Calculated properties

rhombohedral LaAlO3 (R-3c), N on O's site next to N on O's site, charge +2, C1 symmetry, local vibrational mode: the only one, mainly a stretch of N-N by DFT-r2SCAN (remark: its lab check passed, but had no case like this) => mode frequency (harmonic) 1415 cm⁻¹, harmonic frequency with ¹⁵N substituted for ¹⁴N at both N atoms of the defect 1368 cm⁻¹
low-cristobalite SiO₂(101) (single-silanol coverage: 4.9 nm⁻²), band of the O-H stretch of hydrogen-bonded OH2 bonded to Y (one mode per cell) at the reacting site before the step Y-O-H* + HfCl4 → Y-O-HfCl3* + HCl (earlier: YCp3 binds at O-H and loses Cp as CpH, then H2O replaces the grafted group's Cp with OH, releasing CpH (twice)), cell area 1.6 nm² by r2SCAN+rVV10 (remark: such values missed their lab check in r2SCAN+rVV10; one OH had gained or lost an atom beforehand, which the equation doesn't show; noisy force constants) => harmonic normal-mode frequency 3245 cm⁻¹, ω_harm (D in place of H) 2360 cm⁻¹
wurtzite GaN, F–Ge complex (Fᵢ–Ge_Ga), charge 0, Cs symmetry, local vibrational mode: the 8th highest of 8 found about its light atoms, in a phonon gap by DFT-r2SCAN (remark: its lab check passed, but had no case like this; further local modes may be missing) => mode frequency (harmonic) 388 cm⁻¹
Ir(111) with 0.25 ML of O in fcc hollows, (2×2), band of the skeletal bend at CH bonded to two C and Ru (mixed with the C-C stretch of CH bonded to two C and Ru; the highest in wavenumber of 3 such; one mode per cell) at the reacting site after the step Ru(EtCp)2 → C14H17Ru* + H* (Ru(EtCp)2 dissociates at a C-H bond of an ethyl's CH3), cell area 1.0 nm² by r2SCAN+rVV10 (remark: such values missed their lab check in r2SCAN+rVV10; the product may have lower forms) => harmonic normal-mode frequency 908 cm⁻¹
hydroxyl-terminated α-Al₂O₃(0001) (15.3 μ-OH/nm²), band of the Al-O stretch of OH bonded to two Al and Hf (mixed with the Hf-O stretch of OH bonded to Hf; one mode per cell) at the reacting site after the step O-HfCl3* + H2O → O-HfCl2(OH)* + HCl (earlier: HfCl4 binds at O-H and loses Cl as HCl), cell area 1.4 nm² by DFT-PBEsol (remark: such values missed their lab check in r2SCAN+rVV10; the product may have lower forms; less sure, as it couples to atoms that were held) => harmonic normal-mode frequency 625 cm⁻¹
pristine Mo(110) slab, band of the symmetric N-C stretch of CH3 bonded to N (one mode per cell) at the reacting site after the step SiMe3(NMe2) → SiMe3* + NMe2*, cell area 1.1 nm² by rev-vdW-DF2 (remark: such values missed their lab check in r2SCAN+rVV10; the product may have lower forms) => harmonic normal-mode frequency 894 cm⁻¹
β-Si3N4(0001) with 6.0 NH2 and 6.0 NH per nm², band of the symmetric N-H stretch of weakly hydrogen-bonded NH2 bonded to Si (2 modes per cell) at the reacting site after the step N-MoF5* + NH3 → N-MoF4(NH2)* + HF (earlier: MoF6 binds at N-H and loses F as HF; one surface proton had also moved), 1.5 nm² cell by rev-vdW-DF2 (remark: such values missed their lab check in r2SCAN+rVV10; the product may have lower forms) => ω_harm (intensity-weighted mean) 3398 cm⁻¹
wurtzite AlN (P6₃mc), O–B complex (O_N–B_Al), charge -1, C1 but nearly Cs symmetry, local vibrational mode: the only one, in a phonon gap by DFT-r2SCAN (remark: its lab check passed, but had no case like this) => mode frequency (harmonic) 603 cm⁻¹, ω_harm (defect B: ¹¹B → ¹⁰B) 607 cm⁻¹
dimerized Si(100) slab (2×1 reconstruction, one terminal H per dimer atom), band of the antisymmetric C-H stretch of CH3 bonded to O (4 modes per cell) at the reacting site after the step Si-H* + SiPh(OMe)3 → Si-SiPh(OMe)2* + MeOH, cell area 1.2 nm² by r2SCAN+rVV10 (remark: the product may have lower forms) => ω_harm (intensity-weighted mean) 3066 cm⁻¹, Morse-corrected vibrational frequency 2932 cm⁻¹, ω_harm (D in place of H) 2273 cm⁻¹
cubic InP (F-43m), interstitial P, charge +1, Cs symmetry, local vibrational mode: the 2nd highest of 7 found about its light atoms by PBEsol at r2SCAN's lattice => harmonic vibrational frequency (64-site supercell, single k-point) 381 cm⁻¹
h-BN (P6₃/mmc), vacancy–C complex (V_B–C_B), at the measured lattice, charge -2, C1 symmetry, local vibrational mode: the only one, mainly a stretch of N-C by DFT-PBEsol => mode frequency (harmonic) 1618 cm⁻¹
α-Ge, O–S complex (Oᵢ–S_Ge), at the measured lattice, charge +1, Cs symmetry, local vibrational mode: the highest of 3, an asymmetric Ge-O-Ge stretch by DFT-r2SCAN (remark: the cell may be too small) => mode frequency (harmonic) 836 cm⁻¹, harmonic vibrational frequency (64-site supercell, single k-point) 851 cm⁻¹, ¹⁸O-labelled mode wavenumber in the harmonic approximation (label replacing the ¹⁶O of the defect) 792 cm⁻¹
polar orthorhombic HfO₂ (Pca2₁), N–N complex (N_O–N_O), charge +4, at a 4-fold site of O, C1 symmetry, local vibrational mode: the only one, mainly a stretch of N-N by RPBE at r2SCAN's lattice (remark: its lab check passed, but had no case like this) => mode frequency (harmonic) 2098 cm⁻¹
pristine W(110) slab, band of the bend of CH bonded to two C and W (mixed with the C-N stretch of NH bonded to C and two W; the 2nd highest in wavenumber of 7 such; 2 modes per cell) at the reacting site after the step aniline → NHPh* + H* (aniline dissociates at a bond to H), cell area 1.1 nm² by DFT-PBEsol (remark: such values missed their lab check in r2SCAN+rVV10; the product may have lower forms) => ω_harm (intensity-weighted mean) 1080 cm⁻¹
rutile SnO2 (P42/mnm), F on O's site next to N on O's site, charge 0, C2v symmetry, local vibrational mode: the 3rd highest of 3, in a phonon gap by RPBE at r2SCAN's lattice (remark: its lab check passed, but had no case like this) => mode frequency (harmonic) 427 cm⁻¹
θ-TaN(0001), with a full layer of NH in the places of the next N, band of the antisymmetric Ta-N stretch of NH bonded to three Ta (mixed with the skeletal bend at NH bonded to three Ta; the higher in wavenumber of 2 such; 7 modes per cell), 0.9 nm² cell by DFT-PBEsol (remark: such values missed their lab check in r2SCAN+rVV10; an idealized termination) => ω_harm (intensity-weighted mean) 501 cm⁻¹
bare Ru(0001), band of the twist of CH2 bonded to C and three Ru (one mode per cell) at the reacting site after the step ZnEt2 → ZnEt* + Et*, 1.0 nm² cell by r2SCAN+rVV10 (remark: such values missed their lab check in r2SCAN+rVV10; the product may have lower forms) => harmonic normal-mode frequency 1355 cm⁻¹, ω_harm (D in place of H) 1002 cm⁻¹
HfSiO4 (I41/amd), B on Si's site next to Y on Hf's site, charge 0, Cs symmetry, local vibrational mode: the 3rd highest of 3, in a phonon gap by PBEsol at r2SCAN's lattice (remark: its lab check passed, but had no case like this) => mode frequency (harmonic) 759 cm⁻¹
rocksalt MgO, Sc–B complex (Sc_Mg–B_Mg), charge 0, C1 symmetry, local vibrational mode: the highest of 2 by DFT-r2SCAN (remark: its lab check passed, but had no case like this) => mode frequency (harmonic) 885 cm⁻¹, ω_harm (defect B: ¹¹B → ¹⁰B) 912 cm⁻¹, harmonic vibrational frequency with ¹⁸O substituted for ¹⁶O at an O site 1.47 Å from the defect B atom 872 cm⁻¹
amorphous InGaZnO4 with 6.9 OH per nm², band of the bend of OH bonded to Ga and In (the highest in wavenumber of 3 such; one mode per cell) at the reacting site before the step O-H* + O-SiH2(NEt2)* → (O)2SiH2* + HNEt2 (earlier: SiH2(NEt2)2 binds at O-H and loses NEt2 as HNEt2), 1.2 nm² cell by rev-vdW-DF2 (remark: such values missed their lab check in r2SCAN+rVV10; one small patch, and a learned potential made the glass) => harmonic normal-mode frequency 1140 cm⁻¹
3C-SiC (F-43m), O on C's site next to interstitial H, 3C polytype, charge +1, C2v symmetry, local vibrational mode: the highest of 3 by DFT-r2SCAN => mode frequency (harmonic) 1848 cm⁻¹, harmonic vibrational frequency (90-site supercell, single k-point) 1872 cm⁻¹, harmonic vibrational frequency of the deuterated defect (H → D) 1330 cm⁻¹
ZnTe (F-43m), P on Te's site next to interstitial H, charge 0, C3v symmetry, local vibrational mode: the 2nd highest of 7 found about its light atoms, a bend or wag of H across its bond to P, 2-fold degenerate by HSE06 at r2SCAN's lattice (remark: the defect has a further local mode, which wasn't calculated) => harmonic vibrational frequency (64-site supercell, single k-point) 531 cm⁻¹
bare Rh(111), band of the twist of NH2 bonded to N and Rh (mixed with the rock of NH2 bonded to N and Rh; one mode per cell) at the reacting site after the step N2H4 → NHNH2* + H* (N2H4 dissociates at a bond to H), 1.0 nm² cell by rev-vdW-DF2 (remark: such values missed their lab check in r2SCAN+rVV10; the product may have lower forms) => harmonic normal-mode frequency 1183 cm⁻¹
bare Cu(100), band of the antisymmetric Cu-N stretch of N bonded to two C and two Cu (mixed with the skeletal bend at N bonded to two C and two Cu; one mode per cell) at the reacting site after the step SiMe3(NMe2) → SiMe3* + NMe2*, 1.0 nm² cell by DFT-PBEsol (remark: such values missed their lab check in r2SCAN+rVV10; the product may have lower forms) => harmonic normal-mode frequency 382 cm⁻¹